Simulation summary

| Compound | Space group | System | Method | Remark | Surface energy [J/m²] | experimental value |
|---|---|---|---|---|---|---|
| Co5Ga4Ge(110) | P4/mmm, No. 123 | 8.0-Å-thick slab | DFT-PBEsol | - | 1.47 | - |
| α-cristobalite beryllium fluoride(001) | P41212, No. 92 | 8.3-Å-thick slab | HSE12 | doubtful: it includes the strain energy of another functional's geometry | 0.73 | - |
| PbF3(001) | Fm-3m, No. 225 | 9.0-Å-thick slab | DFT-PBEsol | - | 0.17 | - |
| Hf3Ir2CuAl3 | P-62m | (10-10) surface, 12.4 Å film | PET-OMat-S (machine-learned potential) | - | 2.04 | - |
| KCuFCl2(100) | I4/mcm, No. 140 | 7.0-Å-thick slab | DFT (r2SCAN) | - | 0.25 | - |
| ScRhAu2 | I4/mmm | (100) surface, 3.9 Å film | DFT-PBEsol | - | 1.66 | - |
| ordered NiGe0.5Si0.5(010) | Pmc21, No. 26 | 11.3-Å-thick slab | DFT (LDA) | doubtful: it includes the strain energy of another functional's geometry | 2.51 | - |
| Na2HOBr(010) | P21/m, No. 11 | 3.7-Å-thick slab | MACE-MPA-0+D3(BJ) (machine-learned potential) | doubtful | 0.43 | - |
| HfPdNiAl(11-20) | P-6m2, No. 187 | 4.1-Å-thick slab | HISS | doubtful: it includes the strain energy of another functional's geometry | 2.02 | - |
| NaTl2AlF6(110) | Fm-3m, No. 225 | 11.7-Å-thick slab | r2SCAN+rVV10 | - | 0.52 | - |
| Cd2Hg2ZnS5(010) | Cm, No. 8 | 6.1-Å-thick slab | r2SCAN+SOC | doubtful: it includes the strain energy of another functional's geometry | 0.41 | - |
| BaRuP | P4/nmm | (101) surface, 11.2 Å film | hybrid DFT (HSE06) | doubtful: it includes the strain energy of another functional's geometry | 0.94 | - |
| ThRhSb(110) | F-43m, No. 216 | 4.7-Å-thick slab | MACE-MPA-0 (machine-learned potential) | - | 1.00 | - |
| ScMoB2(010) | Amm2, No. 38 | 4.9-Å-thick slab | DFT-PBEsol | - | 3.38 | - |
| Ag2ZnIn(100) | I4/mmm, No. 139 | 4.1-Å-thick slab | r2SCAN+SOC | doubtful: it includes the strain energy of another functional's geometry | 0.78 | - |
| CaGa2Al2(100) | P4/nmm, No. 129 | 8.6-Å-thick slab | DFT-PBEsol | - | 0.85 | - |
| BaSr2O3 | Immm | (100) surface, 5.5 Å film | DFT (r2SCAN) | - | 1.30 | - |
| Ta4PtNi(101) | P4/mcc, No. 124 | 3.9-Å-thick slab | BEEF-vdW | doubtful: it includes the strain energy of another functional's geometry | 2.57 | - |
| W3GaAl3Ge2(001) | C2, No. 5 | 13.3-Å-thick slab | r2SCAN+SOC | doubtful: it includes the strain energy of another functional's geometry | 2.04 | - |
| BaAu2Si(110) | I41/amd, No. 141 | 3.8-Å-thick slab | DFT-PBEsol | - | 0.70 | - |
| Zn2Sn2GeO8 | C2/m | (100) surface, 5.2 Å film | DFT-PBEsol | - | 0.29 | - |
| BaPtZn(11-20) | P63/mmc, No. 194 | 4.4-Å-thick slab | optB88-vdW | doubtful: it includes the strain energy of another functional's geometry | 1.04 | - |
| Ag3Zn4Al4(100) | P-1, No. 2 | 14.1-Å-thick slab | DFT-PBEsol | - | 1.13 | - |
| Ga4P3Sb | I-42m | (100) surface, 11.2 Å film | hybrid DFT (HSE06) | doubtful: it includes the strain energy of another functional's geometry | 1.29 | - |
| alumina (Al2O3) | P63/mmc, No. 194 | (10-10) facet, 7.8-Å-thick slab | MACE-MPA-0 (machine-learned potential) | - | 1.35 | Al2O3 (phase not stated): mean surface energy = 0.905 J/m² (polycrystal) |
| Pd8Au2Te(110) | C2/m, No. 12 | 7.8-Å-thick slab | DFT-PBEsol | - | 1.65 | - |
| MnNi3Zn2(10-10) | P-3m1, No. 164 | 3.5-Å-thick slab | MACE-MPA-0 (machine-learned potential) | - | 1.74 | - |
| Ba2AgO4(001) | I4/mmm, No. 139 | 12.9-Å-thick slab | MS-PBEl | doubtful: it includes the strain energy of another functional's geometry | 0.36 | - |
| ordered CuS0.5Te0.5(110) | I-42d, No. 122 | 5.8-Å-thick slab | DFT (r2SCAN) | - | 0.46 | - |
| KCl2(010) | C2/m, No. 12 | 8.7-Å-thick slab | PBEsol+D3(BJ) | doubtful: it includes the strain energy of another functional's geometry | 0.35 | - |
| Sr2Pt3Zn6(10-10) | P-62m, No. 189 | 20.0-Å-thick slab | r2SCAN+SOC | doubtful: it includes the strain energy of another functional's geometry | 0.95 | - |
| Ca2CdAsSb(100) | Cmc21, No. 36 | 4.4-Å-thick slab | DFT (r2SCAN) | - | 0.72 | - |